Computed values

* a-MoO3 vs. a-SiO2 substrate pair (the former modeling Mo native oxide with 4.1 OH/nm², the latter with 4.1 OH/nm²), initial uptake of tetraisopropoxohafnium with no inhibitor, under 10 Pa of precursor: transition-state theory on optB88-vdW//r2SCAN+rVV10 (no better than guessing on published processes) (remark: r2SCAN+rVV10 missed its lab check on sticking probabilities; first steps on ideal surfaces, not a film's selectivity; one patch of a glass that a learned potential made; the slab has a lower form; this approach missed its lab check on selectivity; uptake on oxidised Mo may be too high) log10 of the uptake rate on oxidised Mo over that on SiO2 (150 °C) 0.0, log10 of the uptake rate on oxidised Mo over that on SiO2 (250 °C) 0.0, log10 of the uptake rate on oxidised Mo over that on SiO2 (350 °C) 0.0